HSE06 on r²SCAN+rVV10 geometries gives orthorhombic (oIII, Pca2_1) HfO2 with 3.12% of its oxygen sites left vacant without charge compensation (Hf32O62 supercell, 0% biaxial strain in the (111) film plane) (remark: not checked against measurements) a computed band gap (counting any defect levels) of 2.2 eV. rev-vdW-DF2 gives CH adsorbed on Ru(0001) already carrying 3.9 CN adsorbates per square nanometre (cell cross-section 1.02 nm^2) a net Bader charge on the adsorbate of -0.40 e, a work function change on adsorption of -0.13 eV and a highest harmonic wavenumber of the adsorbate of 2974 cm-1. LAK on r²SCAN geometries predicts that an O atom (bonded to 2 In and 1 Zn; 3.36 Å from the defect) at interstitial H (charge -1; as H on metal; nearest metals Ga at 1.7 Å, In at 1.9 Å, Zn at 2.2 Å, Ga at 3.0 Å and In at 3.4 Å) in amorphous In-Ga-Zn-O (In:Ga:Zn = 3:1:2) (remark: such values missed their lab check; a learned potential made the glass; the structure isn't a minimum in HSE06; usually not the lowest form at this charge) has a quadrupole coupling C_Q of ¹⁷O of 3.99 MHz. r²SCAN predicts that a single Co impurity in porous organosilicate glass (SiCOH) with methyl groups numbering two-thirds of the Si atoms (charge q = -1, E_F − E_VBM = E_g/2, mean of the per-cell minimum-energy sites) (remark: not checked against measurements; the glass is a bond-switching model) has a solution energy (against bulk Co) of 5.13 eV and a solution energy (against a free Co atom) of 0.51 eV. spin-polarized r²SCAN+rVV10 on geometries relaxed without spin predicts that a tetragonal BaTiO3(001) film (space group P4mm) between two short-circuited LaO-terminated LaNiO3(001) electrodes (17-cation-layer film, TiO2 termination, LaNiO3 (cubic perovskite) strained to the film lattice, abrupt monodomain model) (remark: the same calculation in r2SCAN+rVV10 missed its lab check; carriers spilled into the film in r2SCAN+rVV10, so barriers and fields reflect a pinned band edge, not the interface; includes any change in the interface's bonding) has a change in the electron barrier on polarization switching (pointing away from the electrode minus toward it) of 0.69 eV. CCSD(T)//ωB97X-D3(BJ) predicts that the gas-phase dissociation NMe2Pr → (CH3)2NCHCH2CH3 + H (parent molecule: N,N-dimethylpropylamine) (remark: not checked against measurements) has a bond dissociation energy at 0 K of 3.92 eV. HSE predicts that an O vacancy near the interface of amorphous Hf0.5Zr0.5O2 on amorphous SiO2 (0.3 Å into the amorphous Hf0.5Zr0.5O2 from interface 1, at a site bonded to 1 Si + 1 Zr) (remark: one site in one model) has a net spin moment (charge state +2) of 0.00 μB and a shortest distance across the vacancy, Si-Zr (charge state +2) of 3.57 Å. rev-vdW-DF2 predicts that Al in place of one Si atom 2.1 Å below the Sc-terminated ScSi(010) surface (axes c < a < b) (remark: this method missed its lab check on pure metals; run without spin, though it may be magnetic) has a substitution energy (Al taken from solid Al, Si returned to solid Si) of 0.80 eV. DLPNO-CCSD(T)/CBS//B3LYP-D4 plus ωB97M-V/SMD solvation gives aqueous-phase Si–Cl bond scission in Si(OH)3-Cl by water (aided by HF) (direct mechanism with no adduct intermediate, 3 additional explicit waters, etchant concentration 1 mol/L) (remark: this method missed its lab check) a Gibbs energy of the reactant complex relative to the separated reactants (25 °C) of 30.6 kJ/mol, a Gibbs energy of the transition state relative to the separated reactants (Si-O forms, Si-Cl breaks and 2 H transfers, 25 °C) of 58.1 kJ/mol and a Gibbs energy of the product complex relative to the separated reactants (25 °C) of -0.1 kJ/mol. r²SCAN+rVV10 gives polar o-ZrO2 with 3.12% of the cations replaced by Mg and 1.56% of the O sites left vacant as compensation ((001) film, 0% biaxial strain, Zr31MgO63 SQS cell, homogeneous polarization switching with polar and spacer layers interchanged) (remark: this method missed its lab check; real films switch at far lower fields) an intrinsic coercive field from the path's steepest slope (forward) of 8.5 MV/cm and an intrinsic coercive field from the path's steepest slope (backward) of 6.6 MV/cm. ωB97M-V//ωB97X-D3(BJ) predicts that the gas-phase dissociative electron attachment e⁻ + dmp → (CH3)2NCH2CHCH2 + H⁻ (parent molecule: 3-dimethylaminopropyl radical) (remark: not checked against measurements) has a thermochemical threshold energy at 0 K of 0.64 eV. transition-state theory on optB88-vdW//r²SCAN+rVV10 (no better than guessing on published processes) predicts that the initial uptake of Mo(C6H6)2 with no inhibitor on bare Mo(110) vs. hydroxylated m-ZrO2(-111), σ(μ-OH) = 4.5 nm⁻² (gas-phase precursor at a pressure of 10 Pa) (remark: r2SCAN+rVV10 missed its lab check on sticking probabilities; first steps on ideal surfaces, not a film's selectivity; this approach missed its lab check on selectivity; uptake on Mo(110) may be too high; uptake on ZrO2 is rough) has a log10 of the uptake rate on Mo(110) over that on ZrO2 (150 °C) of 20.0, a log10 of the uptake rate on Mo(110) over that on ZrO2 (250 °C) of 17.0 and a log10 of the uptake rate on Mo(110) over that on ZrO2 (350 °C) of 15.0. HSE predicts that the Fe_Hf defect in monoclinic hafnia (spin state with total moment 4 μB for defect charge 0 and 5 μB for defect charge -1) (remark: the spin is unsure; the host also self-traps holes; such energies were too low in their lab check) has a vertical photoionization energy (hole release from charge 0) of 1.93 eV. r²SCAN+rVV10 predicts that rock salt Al0.67Sc0.33N with Ca on 8.33% of the cation sites and O on 8.33% of the anion sites (stress-free, one quasi-random Al28Sc16Ca4N44O4 cell) (remark: not checked against measurements) has a lattice constant a of 4.289 Å. r²SCAN predicts that a Zn atom (bonded to 4 O; 3.78 Å from the defect) at an O vacancy holding two H (charge +2; as one H on metal and a hydroxyl; the missing O was bonded to 1 In and 3 Zn; nearest metals Zn at 2.0 Å, Zn at 2.0 Å, In at 2.1 Å, Zn at 2.4 Å and Zn at 3.6 Å) in amorphous In-Ga-Zn-O (In:Ga:Zn = 1:1:2) (remark: not checked against measurements; a learned potential made the glass; without the cell's charged background, about 0.2 eV higher per unit of positive charge; with the core hole its sign may differ) has an initial-state Zn 1s binding-energy shift (relative to its element's mean in the defect-free film) of 0.11 eV and an initial-state Zn 1s binding-energy shift (relative to the same atom without the defect) of 0.02 eV. RPBE//rev-vdW-DF2 gives the reaction BO* → B* + O* on Si-terminated NiSi2(111) (remark: not checked against measurements) a reaction energy (each species adsorbed separately) of 1.62 eV. PBEsol (partly with r²SCAN force constants) + T-matrix and Boltzmann transport gives Au on In's site in zinc-blende InP (F-43m) (neutral, 2 unpaired electrons) (remark: the same calculation in r2SCAN missed its lab check; leaves out scattering by the defect's spin or reorientation; from a small supercell, whose images affect the defect strongly; sensitive to a small gap between the defect's levels) a lattice thermal conductivity at 300 K (1e17 defects/cm³) of 50.4 W/(m K), a lattice thermal conductivity at 300 K (1e18 defects/cm³) of 45.6 W/(m K), a lattice thermal conductivity at 300 K (1e19 defects/cm³) of 30.4 W/(m K) and a lattice thermal conductivity at 300 K (1e20 defects/cm³) of 13.6 W/(m K). RPBE on r²SCAN+rVV10 geometries predicts that a wurtzite Al0.67Sc0.33N(0001) film sandwiched between two Mo(110) electrodes under short-circuit boundary conditions (8 cation planes thick, ordered alloy with zigzag chains of the rarer cation, bcc Mo strained to fit the film, abrupt single-domain model, with 1 N added for each outermost cation at its top interface) (remark: not checked against measurements; an electrode reconstructed; such voltages were far off in lab checks, mostly with the wrong sign) has a built-in voltage (top electron barrier minus bottom, at zero displacement field) of 0.81 V. r²SCAN+rVV10 on rescaled rev-vdW-DF2 geometries predicts that a single S dopant replacing a host atom 4.6 Å under the W(100) surface (remark: the same calculation in rev-vdW-DF2 missed its lab check on pure metals) has a substitution energy (S taken from gaseous H2S minus H2, W returned to solid W) of 3.22 eV. HSE predicts that B-doped wurtzite GaN with B on 4.17% of cation sites (fully relaxed, single Ga46B2N48 SQS, single domain) (remark: not checked against measurements) has a piezoelectric constant e33 of 0.73 C/m², a piezoelectric constant e31 of -0.40 C/m², a piezoelectric constant e15 of -0.27 C/m² and a piezoelectric constant e31,f of a clamped film of -0.58 C/m². r²SCAN+rVV10 predicts that MoOF4 adsorbed on AlN(0001) slab in which three of every four top aluminum atoms carry NH2 and the fourth carries NH3 (simulation cell cross-section 1.00 nm²) (remark: includes a surface proton's move; the polar slab has an unscreened field) has a shortest distance from the molecule's Mo to the surface's N of 2.00 Å, a shortest distance from the molecule's F to the surface's H of 1.53 Å, an elongation of the molecule's most stretched Mo-F bond on adsorption of 12 % and a net Bader charge of the adsorbed molecule of -0.60 e. HSE06 ΔSCF on r²SCAN geometries predicts that an In atom (neighbours O at 2.01, 2.03, 2.17, 2.18 and 2.48 Å; nearest metal Ga at 3.03 Å) in am-InGaZnO4 (quenched sample no. 4, free of defects) (remark: not checked against measurements; a learned potential made the glass) has a core-level In 3d binding-energy shift (relative to its element's mean in the defect-free film) of -0.10 eV. r²SCAN+rVV10 predicts that the reaction O-H* + SiH3(NMe2) → O-SiH3* + HNMe2 (first ligand exchange) on α-cristobalite SiO2(101) surface with 4.9 single silanol groups/nm² (slab area 1.63 nm² per cell) has a highest occupied level of the slab (before the step, relative to vacuum) of -8.31 eV, a lowest unoccupied level of the slab (before the step, relative to vacuum) of -1.59 eV and a change in the cell's outward dipole (at the transition state, from the surface before the step) of 0.67 e Å. HSE predicts that nitrogen vacancy near the interface of silicon (111) with Si3N4 (2.2 Å from interface 2 in a-Si3N4, coordinated by 3 Si) (remark: one site in one model) has a net spin moment (charge state 0) of 1 μB, a shortest distance across the vacancy, Si-Si (charge state 0) of 2.55 Å and a largest Hirshfeld spin of one atom, on Si (charge state 0) of 0.25 μB.